Computed values

formula; space group; system; functional; result
copper chromium fluoride (CuCrF6); R-3; at 300 K; r2SCAN+U; "a-axis lattice thermal conductivity of a single 100 nm grain 8.4 W/m-K; phonon thermal conductivity in the b direction inside one 100 nm grain 8.4 W/m-K; intragranular κ_lat along the c axis (grain size 100 nm) 12 W/m-K"
gallium arsenate; C222_1; at 300 K; r2SCAN; "a-axis lattice thermal conductivity of a single 100 nm grain 3.6 W/m-K; phonon thermal conductivity in the b direction inside one 100 nm grain 3.7 W/m-K; intragranular κ_lat along the c axis (grain size 100 nm) 6.2 W/m-K"
Rb4CuSi2O7; P-1; at 300 K; r2SCAN; "a-axis lattice thermal conductivity of a single 100 nm grain 0.95 W/m-K; intragranular κ_lat along the c axis (grain size 100 nm) 0.84 W/m-K"
Ce2(CN2)NCl; Cmmm; at 600 K; r2SCAN; "a-axis lattice thermal conductivity of a single 100 nm grain 1.2 W/m-K; phonon thermal conductivity in the b direction inside one 100 nm grain 1.4 W/m-K; intragranular κ_lat along the c axis (grain size 100 nm) 2.3 W/m-K"
barium gallium tin hydride (BaGaSnH); P3m1; at 600 K; r2SCAN; "a-axis lattice thermal conductivity of a single 100 nm grain 2.9 W/m-K; phonon thermal conductivity in the b direction inside one 100 nm grain 2.9 W/m-K; intragranular κ_lat along the c axis (grain size 100 nm) 1.8 W/m-K"
Ca3Rh(CN)3; P63/m; at 300 K; r2SCAN; "a-axis lattice thermal conductivity of a single 100 nm grain 1.4 W/m-K; phonon thermal conductivity in the b direction inside one 100 nm grain 1.4 W/m-K; intragranular κ_lat along the c axis (grain size 100 nm) 2.6 W/m-K"
rubidium metaborate; R-3c; at 300 K; r2SCAN; "a-axis lattice thermal conductivity of a single 100 nm grain 0.87 W/m-K; phonon thermal conductivity in the b direction inside one 100 nm grain 0.87 W/m-K; intragranular κ_lat along the c axis (grain size 100 nm) 0.58 W/m-K"
Ba3SrZn2W2O12; R3m; at 300 K; r2SCAN; "a-axis lattice thermal conductivity of a single 100 nm grain 1.8 W/m-K; phonon thermal conductivity in the b direction inside one 100 nm grain 1.8 W/m-K; intragranular κ_lat along the c axis (grain size 100 nm) 1.8 W/m-K"
defect wurtzite C2HN3; -; at 300 K; r2SCAN; "a-axis lattice thermal conductivity of a single 100 nm grain 52 W/m-K; intragranular κ_lat along the c axis (grain size 100 nm) 63 W/m-K"
Rb2MoO3(SeO3); Pnma; at 300 K; r2SCAN; a-axis lattice thermal conductivity of a single 100 nm grain 1.3 W/m-K
palladium sulfite; P2_1/m; at 600 K; r2SCAN+rVV10; "a-axis lattice thermal conductivity of a single 100 nm grain 1.4 W/m-K; phonon thermal conductivity in the b direction inside one 100 nm grain 6.4 W/m-K; intragranular κ_lat along the c axis (grain size 100 nm) 3.5 W/m-K"
Pd(SO4)2; C2/m; at 600 K; r2SCAN+rVV10; "a-axis lattice thermal conductivity of a single 100 nm grain 1.1 W/m-K; phonon thermal conductivity in the b direction inside one 100 nm grain 0.40 W/m-K; intragranular κ_lat along the c axis (grain size 100 nm) 7.1 W/m-K"
CsCdP3O9; Pnma; at 300 K; r2SCAN; "phonon thermal conductivity in the b direction inside one 100 nm grain 0.91 W/m-K; intragranular κ_lat along the c axis (grain size 100 nm) 0.87 W/m-K"
K3ScSi2O7; P63/mmc; at 300 K; r2SCAN; "a-axis lattice thermal conductivity of a single 100 nm grain 2.2 W/m-K; phonon thermal conductivity in the b direction inside one 100 nm grain 2.2 W/m-K; intragranular κ_lat along the c axis (grain size 100 nm) 2.0 W/m-K"
NZP-type KHf2(PO4)3; -; at 300 K; r2SCAN; intragranular κ_lat along the c axis (grain size 100 nm) 1.2 W/m-K
Ba3Co(CN)3; P6_3/m; at 300 K; r2SCAN; intragranular κ_lat along the c axis (grain size 100 nm) 3.3 W/m-K
manganese(II) hexacyanoferrate(II); P-31m; at 300 K; r2SCAN; "a-axis lattice thermal conductivity of a single 100 nm grain 2.9 W/m-K; phonon thermal conductivity in the b direction inside one 100 nm grain 2.9 W/m-K; intragranular κ_lat along the c axis (grain size 100 nm) 3.2 W/m-K"
gunningite (ZnSO4·H2O); -; at 300 K; r2SCAN; "a-axis lattice thermal conductivity of a single 100 nm grain 3.2 W/m-K; phonon thermal conductivity in the b direction inside one 100 nm grain 2.5 W/m-K; intragranular κ_lat along the c axis (grain size 100 nm) 2.4 W/m-K"
CaMnTi(PO4)3; Cc; at 300 K; r2SCAN+U; "a-axis lattice thermal conductivity of a single 100 nm grain 1.6 W/m-K; phonon thermal conductivity in the b direction inside one 100 nm grain 1.5 W/m-K"
Li2CN2; I4/mmm; at 600 K; r2SCAN; "a-axis lattice thermal conductivity of a single 100 nm grain 8.5 W/m-K; phonon thermal conductivity in the b direction inside one 100 nm grain 8.5 W/m-K; intragranular κ_lat along the c axis (grain size 100 nm) 6.4 W/m-K"
ThB2O5; C2/c; at 300 K; r2SCAN; "a-axis lattice thermal conductivity of a single 100 nm grain 2.8 W/m-K; phonon thermal conductivity in the b direction inside one 100 nm grain 2.1 W/m-K; intragranular κ_lat along the c axis (grain size 100 nm) 1.9 W/m-K"
TeS; P1; at 300 K; r2SCAN+rVV10; "a-axis lattice thermal conductivity of a single 100 nm grain 1.1 W/m-K; phonon thermal conductivity in the b direction inside one 100 nm grain 0.87 W/m-K; intragranular κ_lat along the c axis (grain size 100 nm) 1.6 W/m-K"
potassium lutetium diphosphate; P2_1/c; at 300 K; r2SCAN; a-axis lattice thermal conductivity of a single 100 nm grain 0.75 W/m-K
BaCa(CO3)2; P21/m; at 300 K; r2SCAN; phonon thermal conductivity in the b direction inside one 100 nm grain 1.7 W/m-K